First-principles data

Task: estimate the r2SCAN result for Co2PtAl3 [P-3m1] (remark: the magnetic order is undecided).
Answer: net magnetic moment μ 0.00 μB per atom

Q: What does r²SCAN+U give for Cs12Cu5V6O24 [C2/m]?
A: The bulk modulus K is 17 GPa.

Q: What does r2SCAN give for Sc3S4 [C2/m]?
A: The E_f is -2.22 eV/atom.

Task: estimate the r²SCAN+U result for Ag7Co7Au6Rh6O26 [R-3].
Answer: G-modulus 58 GPa and E-modulus 156 GPa

Task: estimate the Boltzmann equation in r²SCAN, with Ga's mass set to 178.5 result for GaAlS3 [Cc] (temperature: 300, mass of: Ga, mass: 178.5).
Answer: coherence fraction κC/(κP + κC) at 300 K from r2SCAN BTE calculations with one element's mass modified 0.81 %, 4-phonon to total scattering rate ratio τ_4ph⁻¹/τ_tot⁻¹ for heat-carrying modes with one element's mass rescaled (phonon BTE, r2SCAN, 300 K) 8.0 %, Λ50 at 300 K (phonon BTE, r2SCAN, mass of one element changed) 198.1 nm, lattice thermal conductivity along the a axis at 300 K from the Boltzmann transport equation in r2SCAN with the atomic mass of one element changed 7.52 W/(m·K), κL along b at 300 K (r2SCAN, phonon BTE, modified mass for one element) 6.56 W/(m·K) and phonon thermal conductivity in the c direction at 300 K from the BTE with r2SCAN force constants and one element assigned a different mass 10.69 W/(m·K)

Q: What does HSE06 give for Cu5AgAl6Si11P20Se4 [P1]?
A: The volume is 19.3 Å3/atom.

Task: estimate the r2SCAN result for Na3Li3ZnO4 [P63mc].
Answer: net magnetic moment μ 0.00 μB per atom

Task: estimate the HSE06 result for SrInGaO4 [Pnma].
Answer: calculated Eg (direct) 4.00 eV and calculated Eg^SOC 3.83 eV

Q: What does r2SCAN give for Ba2WO4 [I4/mmm]?
A: The volume is 15.7 Å3/atom.

Q: What does PBEsol give for La6Al14Sn18Ge2Sb19 [P-3m1]?
A: The G-modulus is 25 GPa and the E-modulus is 65 GPa.

Task: estimate the r²SCAN+rVV10 result for Cu2HgZn2 [I4/mmm].
Answer: a-axis plasma energy ħω_p 8.61 eV, b-axis plasma frequency 8.61 eV, Drude plasma frequency for E ∥ c 8.47 eV and intraband plasma frequency maximised over crystal directions 8.61 eV

Task: estimate the r2SCAN result for Gd3Mg2AlSi2O12 [I41/acd].
Answer: bulk modulus K 164 GPa

Q: What does r2SCAN give for CaH2 (calcium dihydride) [P42/mnm]?
A: The calculated band gap is 3.30 eV.

Task: estimate the r2SCAN result for ordered Rb2Hg1.5Zn1.5GeSe6 [C2/c] (temperature: 300).
Answer: r2SCAN Boltzmann-transport lattice thermal conductivity κl along the best-conducting direction at 300 K 0.36 W/(m·K), directionally averaged lattice thermal conductivity κl at 300 K for a monoisotopic composition (Peierls–Boltzmann equation, r2SCAN) 0.31 W/(m·K), relative weight of four-phonon processes in the scattering of heat-conducting phonons at 300 K (r2SCAN Boltzmann transport) 26.3 %, mean free path above which phonons carry half of the heat at 300 K (Boltzmann transport, r²SCAN) 13.1 nm, κph,a (300 K, r2SCAN BTE) 0.36 W/(m·K) and b-axis lattice thermal conductivity at 300 K from the Boltzmann transport equation with r2SCAN 0.31 W/(m·K)

Task: estimate the r2SCAN result for Li5Sc4TaIr4HgSn5 [I-4].
Answer: E_f -0.71 eV/atom

Task: estimate the r²SCAN+U result for NiO(OH) (nickel(III) oxide hydroxide) [Pnma].
Answer: volume 7.8 Å3/atom

Task: estimate the r2SCAN result for a (100) slab of Mg2TaN3 [Cmc21].
Answer: IP 4.90 eV

Q: What does r2SCAN give for KBaBi2O6 [Fm-3m]?
A: The net magnetic moment μ is 0.00 μB per atom.

Q: What does PBEsol give for Ca3Ta2Nb4O12 [Pmm2]?
A: The G-modulus is 88 GPa and the E-modulus is 226 GPa.

Task: estimate the HSE06 result for beta-cuprous thiocyanate [R3m].
Answer: net magnetic moment μ 0.00 μB per atom

Task: estimate the r²SCAN+U result for a (100) slab of BaCu2GeO4 [I41/acd].
Answer: γ_surf 0.48 J/m2

Task: estimate the r2SCAN result for Ta3B8 [Fmmm].
Answer: density 9.93 g/cm3, cohesion energy 7.29 eV/atom and density of states at the Fermi level 0.17 per eV per atom

Task: estimate the r2SCAN result for ScZr2B4N [R3m].
Answer: E_f -1.27 eV/atom

Task: estimate the r²SCAN+U result for NaBi2NbO6 [Pa-3].
Answer: E_f -2.04 eV/atom